DFT results

amorphous Ga-Zn oxide (Ga:Zn = 2:1), Ga atom (bonded to 5 O; 3.61 Å from the defect) at interstitial H (charge -1; as H on metal; nearest metals Ga at 1.7 Å, Ga at 1.8 Å, Zn at 2.7 Å, Zn at 3.0 Å and Ga at 3.1 Å) by DFT-r2SCAN (remark: such values missed their lab check; a learned potential made the glass; usually not the lowest form at this charge) → ⁷¹Ga quadrupole coupling C_Q (eQV_zz/h) 25.3 MHz, EFG asymmetry parameter η 0.71
amorphous InGaZnO_x (In/Ga/Zn molar ratio 1/4/1), Ga atom (neighbours O at 1.80, 1.86, 1.86 and 1.87 Å; nearest metal Ga at 3.11 Å; 2.56 Å from the defect) at an O vacancy (charge +2; the missing O was bonded to 1 In and 2 Ga; nearest metals Ga at 2.6 Å, In at 2.6 Å, Ga at 2.8 Å, Ga at 3.0 Å and Ga at 3.2 Å) by LAK on r2SCAN geometries (remark: such values missed their lab check; a learned potential made the glass) → ⁷¹Ga quadrupole coupling C_Q (eQV_zz/h) -12.2 MHz, EFG asymmetry parameter η 0.27
amorphous Ga<sub>2</sub>O<sub>3</sub>, Ga atom (bonded to 5 O and 1 H; to 5 O without the defect; 2.15 Å from the defect) at interstitial H (charge -1; as H on metal; nearest metals Ga at 1.5 Å, Ga at 2.2 Å, Ga at 2.7 Å, Ga at 2.8 Å and Ga at 2.9 Å) by LAK on r2SCAN geometries (remark: such values missed their lab check; a learned potential made the glass; usually not the lowest form at this charge) → ⁷¹Ga quadrupole coupling C_Q (eQV_zz/h) -12.5 MHz
non-crystalline In-Ga oxide of metal composition In:Ga = 1:2, Ga atom (bonded to 5 O; 3.61 Å from the defect) at an O vacancy (charge 0; the missing O was bonded to 2 In and 1 Ga; nearest metals In at 1.8 Å, Ga at 1.8 Å, In at 2.5 Å, Ga at 3.6 Å and Ga at 3.6 Å) by HSE06 on r2SCAN geometries (remark: such values missed their lab check; a learned potential made the glass) → ⁷¹Ga quadrupole coupling C_Q (eQV_zz/h) 6.3 MHz
non-crystalline Ga-Zn oxide of metal composition Ga:Zn = 1:1, Ga atom (bonded to 4 O; 3.52 Å from the defect) at an O vacancy (charge +2; the missing O was bonded to 2 Ga and 1 Zn; nearest metals Zn at 2.5 Å, Ga at 2.9 Å, Ga at 2.9 Å, Zn at 2.9 Å and Ga at 3.1 Å) by DFT-r2SCAN (remark: such values missed their lab check; a learned potential made the glass; includes a lasting rearrangement of the glass) → ⁷¹Ga quadrupole coupling C_Q (eQV_zz/h) 23.8 MHz, EFG asymmetry parameter η 0.39